First-principles data

compound	symmetry	theory	result
Mn5As3	#44	r2SCAN	density 5.34 g/cm³; energy above competing phases 58 meV/atom; cohesive energy 3.44 eV/atom; states at Fermi level 0.70 per eV per atom
Mn3Pd5CuPb	#25	r2SCAN	density 10.27 g/cm³; energy above competing phases 52 meV/atom; cohesive energy 4.06 eV/atom; states at Fermi level 0.27 per eV per atom
Mn4AlB5	Cmcm	r2SCAN	density 5.63 g/cm³; energy above competing phases 19 meV/atom; cohesive energy 5.13 eV/atom; states at Fermi level 0.36 per eV per atom
Rb2Na4Ba6Sr3Te12	#146	vdW-DF-cx	density 4.69 g/cm³; energy above competing phases 85 meV/atom